Simulation summary

compound, case, theory, remark, result
step Al(C2H5)* → Al* + C2H5* on the Al-terminated Ni2Al3(10-11) face, -, RPBE//rev-vdW-DF2, this method puts whole depositions too far uphill, energy of reaction with all species adsorbed separately -0.11 eV
decomposition of surface-bound cyclo[CH(SiH)CHCHCHCH] to surface cyclopentadienyl and surface SiH on CoSi2(110) terminated by both Co and Si, -, r2SCAN+rVV10//rev-vdW-DF2, not checked against measurements, energy of reaction with all species adsorbed separately -0.54 eV
the reaction CH3C(CH2)CH2* → CH3C(CH)CH2* + H* on Al/Cu-terminated θ-CuAl2(101), -, r2SCAN+rVV10//rev-vdW-DF2, not checked against measurements; the surface itself rearranges, energy of reaction with all species adsorbed separately 0.12 eV
the reaction Al(N(CH3)2)3* → Al(N(CH3)2)2* + N(CH3)2* on Al/Cu-terminated η2-CuAl(001) (axes b < c < a), -, r2SCAN+rVV10//rev-vdW-DF2, this method puts whole depositions too far uphill, energy of reaction with all species adsorbed separately -0.21 eV
the reaction H2* → 2 H* on Rh(211) precovered with 7.5 O per nm², 1.07 nm² cell, r2SCAN+rVV10//rev-vdW-DF2, not checked against measurements; the slab's lower magnetic state isn't used, energy of reaction with all species adsorbed separately -0.38 eV
reaction BH3* + Cl* → BH2* + HCl* on Ru(0001) precovered with 5.9 Cl per nm², surface cell area 1.02 nm², optB88-vdW//rev-vdW-DF2, not checked against measurements, energy of reaction with all species adsorbed separately 0.71 eV
the reaction CH3CHCH2* → CH2CHCH2* + H* on Pt(111), -, rev-vdW-DF2, not checked against measurements, energy of reaction with all species adsorbed separately -0.16 eV
"2×1-reconstructed Ge(001), otherwise H-terminated", "reaction SiHCl3(g) → SiHCl2* + Cl* (dissociative adsorption; SiHCl2 goes to the Ge atom and Cl to the B atom) at the two atoms of one dimer (bare Ge and bare B), 2.56 nm² surface cell", RPBE//r2SCAN+rVV10, not checked against measurements; its electronic state is in doubt, E_rxn (product vs. separated reactants) -0.62 eV
dissociation of adsorbed CHCCHCHCCH2C into adsorbed CCH2CCHCHCC and H on Ir(100), -, rev-vdW-DF2, not checked against measurements, energy of reaction with all species adsorbed separately 0.28 eV
HI(ad) → H(ad) + I(ad) on the Si-terminated tetragonal WSi2(112) slab pre-dosed with 6.4 I per nm², surface cell area 1.24 nm², r2SCAN+rVV10//rev-vdW-DF2, not checked against measurements; the surface itself rearranges, energy of reaction with all species adsorbed separately -1.03 eV
"hydrogenated amorphous silicon carbide (a-SiC:H, 42 at.% H, Si40C44H60 cell)", "reaction Si-Si + CH3OH → Si-OCH3 + H-Si of one molecule with one Si-Si bond, for a typical Si–Si bond of 2.47 Å, with 3 C and 1 Si neighbors on the attacked atom and 3 C and 1 Si on the leaving atom, whose other bonds make angles of 94°, 119° and 126° with this bond", PBE0-D3(BJ) on r2SCAN+rVV10 geometries, the same calculation in r2SCAN+rVV10 missed its lab check on reaction energies; the glass is a bond-switching model, E(product) − E(empty glass) − E(free molecule) 0.60 eV
amorphous Si3N4 with 4.3 NH2 and 4.3 NH per nm², "etch step (*N)2(*NH)SiF + HF(g) + NH3(g) → (*N)2SiF2 + *NH2 + NH3(g) (HF breaking the Si-N back bond (to *NH), with NH3 as the proton's relay), at the Si that starts bonded to F at 1.61, N at 1.70, N at 1.78 and N at 1.82 Å, whose 1.70 Å bond breaks, 1.16 nm² cell", HSE06-D3(BJ)//r2SCAN+rVV10, "not checked against measurements; one patch of a glass that a learned potential made; one site of one small amorphous model; other bonds change too; the surface is metastable, as it has a lower form", E(separated products) − E(separated reactants) at the best site found 1.23 eV
dissociation of adsorbed MoOF4 into adsorbed MoOF3 and F on Mo(321), -, r2SCAN+rVV10//rev-vdW-DF2, this method puts whole depositions too far uphill, energy of reaction with all species adsorbed separately -1.63 eV
"decomposition SiHN(CH3)2* → N(CH3)2* + SiH* on MoSi2(110) (tetragonal, Mo/Si-terminated)", -, r2SCAN+rVV10//rev-vdW-DF2, not checked against measurements, energy of reaction with all species adsorbed separately 0.20 eV
CH3OH(ads) → CH3O(ads) + H(ads) on Al-terminated NiAl(100), -, RPBE//rev-vdW-DF2, not checked against measurements, energy of reaction with all species adsorbed separately -1.35 eV
Cl/Si(100)-(2×1) with Cl-Si-Si-Cl dimers, "etch step (*Ge)(*Si)SiCl2 + Cl(g) → (*Ge)SiCl3 + *Si• (Cl• breaking the Si-Si back bond; once the site has reacted with 1 Cl2; Ge in place of one of the site's Si neighbours), 1.18 nm² surface cell", HSE06-D3(BJ)//r2SCAN+rVV10, not checked against measurements; includes the strain of a crowded layer; other bonds change too; without the halogen atom's spin-orbit coupling, energy of reaction (infinitely separated reactants to product) -1.99 eV